When Pb4Te2SSe in Cm is calculated with hybrid DFT (HSE06) (remark: doubtful: it includes the strain energy of another functional's geometry), the formation energy from the elements is -0.41 eV atom⁻¹. We ran PBEsol+D3(BJ) on Zn3SeTe2 in Cc (remark: doubtful: it includes the strain energy of another functional's geometry) and found that its formation energy from the elements is -0.39 eV atom⁻¹. When RuCo6Ag3 in P3m1 is calculated with TM (remark: doubtful: it includes the strain energy of another functional's geometry), the formation energy from the elements is 0.26 eV atom⁻¹. We ran DFT (r2SCAN) on Ga2Au2Sn in P3m1 and found that its formation energy from the elements is -0.02 eV atom⁻¹. When Ca3LaTe4 in Cmmm is calculated with hybrid DFT (HSE06) (remark: doubtful: it includes the strain energy of another functional's geometry), the formation energy from the elements is -1.80 eV atom⁻¹. When sodium thiochromite in P-3m1 is calculated with r2SCAN-L, the formation energy from the elements is -1.20 eV atom⁻¹. We ran PET-MAD-S 1.6 (machine-learned potential) on In2SnSTe2 in P3m1 and found that its formation energy from the elements is -0.39 eV atom⁻¹. We ran RPA@r2SCAN on TaWSi4 in P4/nmm and found that its formation energy from the elements is -0.32 eV atom⁻¹. We ran DFT-PBEsol on Hf2Rh3 in I4/mmm and found that its formation energy from the elements is -0.79 eV atom⁻¹. We ran AM05 on Fe3Ge in Fm-3m (ferromagnetic) and found that its formation energy from the elements is -0.18 eV atom⁻¹. We ran DFT (r2SCAN) on Pd2Pt6Ga in Imm2 and found that its formation energy from the elements is -0.23 eV atom⁻¹. When Mo3NbAl2N2 in P3m1 is calculated with PET-MAD-S 1.6 (machine-learned potential), the formation energy from the elements is -0.43 eV atom⁻¹. When Pb2RuBiO6 in Fm-3m is calculated with hybrid DFT (HSE06), the formation energy from the elements is -0.93 eV atom⁻¹. When ZnAl4As4S in R3m is calculated with DFT-PBEsol, the formation energy from the elements is -0.50 eV atom⁻¹. Experimentally, SnCl2 (phase not stated) has a formation enthalpy of -325.1 kJ/mol (298 K, marked uncertain). When tin dichloride in P-3m1 is calculated with LAK (remark: doubtful: it includes the strain energy of another functional's geometry), the formation energy from the elements is -1.15 eV atom⁻¹. We ran r2SCAN+SOC on In2GaSbAs4 in I-42m (remark: doubtful: it includes the strain energy of another functional's geometry) and found that its formation energy from the elements is -0.15 eV atom⁻¹. When NiAgBi4 in P4/mmm is calculated with r2SCAN+rVV10 (remark: doubtful: it includes the strain energy of another functional's geometry), the formation energy from the elements is 0.10 eV atom⁻¹. We ran DFT (LDA) on Zr2Pt3 in I4/mmm (remark: doubtful: it includes the strain energy of another functional's geometry) and found that its formation energy from the elements is -1.06 eV atom⁻¹. When HfPd6Sn in P4/mmm is calculated with DFT (LDA) (remark: doubtful: it includes the strain energy of another functional's geometry), the formation energy from the elements is -0.73 eV atom⁻¹. We ran DFT (r2SCAN) on SrLaBiZrO6 in R3 and found that its formation energy from the elements is -3.02 eV atom⁻¹. We ran DFT-PBEsol on ZrCoZn5 in P4/mmm and found that its formation energy from the elements is -0.14 eV atom⁻¹. When CaLa2RhO6 in R-3 is calculated with vdW-DF-cx (remark: doubtful: it includes the strain energy of another functional's geometry), the formation energy from the elements is -2.77 eV atom⁻¹. When MgHg2SeTe2 in Immm is calculated with DFT-PBEsol, the formation energy from the elements is -0.32 eV atom⁻¹. As measured, Ni2P (P-62m) has a formation enthalpy of -44 kcal/mol (298 K). When dinickel phosphide in I4/mcm is calculated with hybrid DFT (HSE06) (remark: doubtful: it includes the strain energy of another functional's geometry), the formation energy from the elements is -0.34 eV atom⁻¹.